Calculated properties

$\mathrm{Lu_{Sc}}$ in AlAuScLi [No. 216] (1 in 8) was studied in r2SCAN, where its unit-cell parameter a equals 6.421 Å, its mean distance between the dopant and its 8 nearest neighbours equals 2.824 Å and its ΔV/V (per-atom volumes) equals 0.954 %.
Within WC, Rh$_{2}$FeGe [No. 139] is found to have a DOS near E$_{F}$ (about ±0.2 eV) of 0.717 states/eV per atom, an average Fermi velocity of 3.184 10⁵ m/s, a spin polarization near the Fermi level of -56.32 % and a max. atomic spin moment m$_{s}$ of 2.996 μ_B.